DFT results

crystal; space group; theory; result
SrPd; #62; r2SCAN meta-GGA; "electrons per atom (filled shells, Pd 4d) 9.7; band centre from the Fermi level (filled shells, Pd 4d) -2.33 eV"
Sr3Hf2TiO9; #164; r2SCAN meta-GGA; "electrons per atom (filled shells, Hf 5d) 1.8; band centre from the valence band top (filled shells, Hf 5d) -3.16 eV; electrons per atom (filled shells, Ti 3d) 1.9; band centre from the valence band top (filled shells, Ti 3d) -3.16 eV; electrons per atom (filled shells, O 2p) 5.1; band centre from the valence band top (filled shells, O 2p) -2.05 eV"
Ba2LaCu6; #191; r2SCAN meta-GGA; "electrons per atom (filled shells, Cu 3d) 9.8; band centre from the Fermi level (filled shells, Cu 3d) -3.00 eV"
BaPtAgBi2; #129; r²SCAN+rVV10; "electrons per atom (filled shells, Ba 5p) 6.0; band centre from the Fermi level (filled shells, Ba 5p) -13.89 eV; electrons per atom (filled shells, Pt 5d) 9.1; band centre from the Fermi level (filled shells, Pt 5d) -3.29 eV; electrons per atom (filled shells, Ag 4d) 9.9; band centre from the Fermi level (filled shells, Ag 4d) -4.81 eV"
Ru2GaAl; P4/mmm; r2SCAN meta-GGA; "electrons per atom (filled shells, Al 3p) 1.9; band centre from the Fermi level (filled shells, Al 3p) -3.85 eV"
Sc3IrGa2AlGe2; Amm2; r2SCAN meta-GGA; "electrons per atom (filled shells, Ge 4p) 3.2; band centre from the Fermi level (filled shells, Ge 4p) -3.55 eV"
C19H13BrO2; #4; r²SCAN+rVV10; "electrons per atom (filled shells, Br 4p) 5.1; band centre from the valence band top (filled shells, Br 4p) -2.33 eV"
Sc3RhPdPtGa3; #174; r2SCAN meta-GGA; "electrons per atom (filled shells, Pt 5d) 8.9; band centre from the Fermi level (filled shells, Pt 5d) -3.89 eV; electrons per atom (filled shells, Ga 4s) 1.2; band centre from the Fermi level (filled shells, Ga 4s) -6.69 eV; electrons per atom (filled shells, Ga 4p) 2.4; band centre from the Fermi level (filled shells, Ga 4p) -2.79 eV"
Bi4V2O11; #2; r2SCAN meta-GGA; "electrons per atom (filled shells, O 2p) 4.9; band centre from the valence band top (filled shells, O 2p) -2.64 eV"
Cu6CrO8; Fm-3m; r²SCAN+U; "electrons per atom (filled shells, Cu 3d) 9.2; band centre from the valence band top (filled shells, Cu 3d) -4.42 eV; electrons per atom (filled shells, Cr 3d) 3.9; band centre from the valence band top (filled shells, Cr 3d) -3.63 eV; electrons per atom (filled shells, O 2p) 5.1; band centre from the valence band top (filled shells, O 2p) -4.32 eV"
YbLuRh4; #216; r2SCAN meta-GGA; "electrons per atom (filled shells, Yb 5d) 2.0; band centre from the Fermi level (filled shells, Yb 5d) -2.74 eV; electrons per atom (filled shells, Yb 4f) 13.7; band centre from the Fermi level (filled shells, Yb 4f) -0.55 eV; electrons per atom (filled shells, Lu 5d) 1.9; band centre from the Fermi level (filled shells, Lu 5d) -2.54 eV"
VPd3Pt; Cmcm; r2SCAN meta-GGA; "electrons per atom (filled shells, V 3d) 3.7; band centre from the Fermi level (filled shells, V 3d) -2.08 eV; electrons per atom (filled shells, Pd 4d) 9.3; band centre from the Fermi level (filled shells, Pd 4d) -3.01 eV; electrons per atom (filled shells, Pt 5d) 9.0; band centre from the Fermi level (filled shells, Pt 5d) -3.49 eV"
RbSn2BrCl4; I4/mcm; r²SCAN+rVV10; "electrons per atom (filled shells, Rb 4p) 6.0; band centre from the valence band top (filled shells, Rb 4p) -9.26 eV; electrons per atom (filled shells, Sn 5s) 1.9; band centre from the valence band top (filled shells, Sn 5s) -4.32 eV; electrons per atom (filled shells, Sn 5p) 1.4; electrons per atom (filled shells, Br 4p) 5.4"
C19H12BrN3O2; #2; r²SCAN+rVV10; "electrons per atom (filled shells, N 2p) 2.9; band centre from the valence band top (filled shells, N 2p) -5.77 eV; electrons per atom (filled shells, Br 4p) 5.0; band centre from the valence band top (filled shells, Br 4p) -2.76 eV"
Ca2NiTeO6; #14; r²SCAN+U; "electrons per atom (filled shells, Ni 3d) 8.2; band centre from the valence band top (filled shells, Ni 3d) -2.52 eV; electrons per atom (filled shells, Te 5s) 0.7; band centre from the valence band top (filled shells, Te 5s) -9.32 eV; electrons per atom (filled shells, Te 5p) 1.2; band centre from the valence band top (filled shells, Te 5p) -5.40 eV"
Sr2IrPt3Sb4; #115; r2SCAN meta-GGA; "electrons per atom (filled shells, Sb 5p) 3.6; band centre from the Fermi level (filled shells, Sb 5p) -4.07 eV"
Fe7Co; #47; r2SCAN meta-GGA; "electrons per atom (filled shells, Fe 3d) 6.8; band centre from the Fermi level (filled shells, Fe 3d) -2.40 eV; electrons per atom (filled shells, Co 3d) 7.8; band centre from the Fermi level (filled shells, Co 3d) -2.51 eV"
C12H17NO4S; P21; r²SCAN+rVV10; "electrons per atom (filled shells, N 2p) 3.9; band centre from the valence band top (filled shells, N 2p) -7.38 eV; electrons per atom (filled shells, S 3p) 4.3; band centre from the valence band top (filled shells, S 3p) -2.15 eV"
Sc3Np(BO3)4; R3; r²SCAN+U; "electrons per atom (filled shells, Sc 3d) 1.1; band centre from the valence band top (filled shells, Sc 3d) -5.22 eV; electrons per atom (filled shells, Np 6d) 1.1; band centre from the valence band top (filled shells, Np 6d) -5.13 eV; electrons per atom (filled shells, Np 5f) 4.2; band centre from the valence band top (filled shells, Np 5f) -0.11 eV"
Sc2Co3Zn; #166; r2SCAN meta-GGA; "electrons per atom (filled shells, Sc 3d) 2.0; band centre from the Fermi level (filled shells, Sc 3d) -2.04 eV; electrons per atom (filled shells, Co 3d) 7.8; band centre from the Fermi level (filled shells, Co 3d) -2.59 eV; electrons per atom (filled shells, Zn 3d) 9.9; band centre from the Fermi level (filled shells, Zn 3d) -7.53 eV"
GdYbAg2; Fm-3m; r2SCAN meta-GGA; "electrons per atom (filled shells, Yb 4f) 13.7; band centre from the Fermi level (filled shells, Yb 4f) -0.36 eV; electrons per atom (filled shells, Ag 4d) 9.7; band centre from the Fermi level (filled shells, Ag 4d) -5.17 eV"
SrPbGeS4; #11; r²SCAN+rVV10; "electrons per atom (filled shells, S 3p) 4.8; band centre from the valence band top (filled shells, S 3p) -1.92 eV"
pyrochlore iridate Lu2Ir2O7; -; r2SCAN meta-GGA; "electrons per atom (filled shells, Lu 5d) 1.1; band centre from the Fermi level (filled shells, Lu 5d) -4.84 eV; electrons per atom (filled shells, Lu 4f) 14; band centre from the Fermi level (filled shells, Lu 4f) -3.66 eV; electrons per atom (filled shells, Ir 5d) 6.7; band centre from the Fermi level (filled shells, Ir 5d) -3.24 eV"
SrMgAl2Sn; #44; r2SCAN meta-GGA; "electrons per atom (filled shells, Al 3p) 2.7; band centre from the Fermi level (filled shells, Al 3p) -2.98 eV; electrons per atom (filled shells, Sn 5s) 1.4; band centre from the Fermi level (filled shells, Sn 5s) -8.02 eV; electrons per atom (filled shells, Sn 5p) 3.6; band centre from the Fermi level (filled shells, Sn 5p) -2.81 eV"
Lu2Ni3B6; #65; r2SCAN meta-GGA; "electrons per atom (filled shells, Lu 5d) 2.1; band centre from the Fermi level (filled shells, Lu 5d) -4.11 eV; electrons per atom (filled shells, Lu 4f) 14; band centre from the Fermi level (filled shells, Lu 4f) -4.43 eV; electrons per atom (filled shells, Ni 3d) 8.7; band centre from the Fermi level (filled shells, Ni 3d) -2.73 eV"
TlCaTiCl6; #15; r²SCAN+U+rVV10; "electrons per atom (filled shells, Tl 6s) 2.0; band centre from the valence band top (filled shells, Tl 6s) -3.69 eV; electrons per atom (filled shells, Tl 6p) 0.7; electrons per atom (filled shells, Ti 3d) 2.4; band centre from the valence band top (filled shells, Ti 3d) -2.56 eV; electrons per atom (filled shells, Cl 3p) 5.6"
TiTaZn2; #123; r2SCAN meta-GGA; "electrons per atom (filled shells, Ti 3d) 3.2; band centre from the Fermi level (filled shells, Ti 3d) -1.51 eV; electrons per atom (filled shells, Ta 5d) 4.5; band centre from the Fermi level (filled shells, Ta 5d) -2.10 eV; electrons per atom (filled shells, Zn 3d) 9.9; band centre from the Fermi level (filled shells, Zn 3d) -7.32 eV"
Bi3Zn2Ta3O14; #166; r2SCAN meta-GGA; "electrons per atom (filled shells, Bi 6s) 1.9; band centre from the valence band top (filled shells, Bi 6s) -8.30 eV; electrons per atom (filled shells, Bi 6p) 1.2; band centre from the valence band top (filled shells, Bi 6p) -3.80 eV; electrons per atom (filled shells, Zn 3d) 9.9; band centre from the valence band top (filled shells, Zn 3d) -4.72 eV"
RbNiRhCl6; #149; r²SCAN+U+rVV10; "electrons per atom (filled shells, Cl 3p) 5.5; band centre from the valence band top (filled shells, Cl 3p) -2.63 eV"
C12H7CuN6O2; #4; r²SCAN+rVV10; "electrons per atom (filled shells, N 2p) 3.7; band centre from the valence band top (filled shells, N 2p) -5.05 eV; electrons per atom (filled shells, H 1s) 0.6; band centre from the valence band top (filled shells, H 1s) -6.62 eV"
RaHfS3; #221; r²SCAN+rVV10; "electrons per atom (filled shells, Hf 5d) 2.8; electrons per atom (filled shells, S 3p) 4.9; band centre from the valence band top (filled shells, S 3p) -2.32 eV"
K4AgCl6; P4/mnc; r²SCAN+rVV10; "electrons per atom (filled shells, K 3p) 6.0; band centre from the valence band top (filled shells, K 3p) -11.95 eV; electrons per atom (filled shells, Ag 4d) 9.5; band centre from the valence band top (filled shells, Ag 4d) -3.15 eV; electrons per atom (filled shells, Cl 3p) 5.7; band centre from the valence band top (filled shells, Cl 3p) -1.74 eV"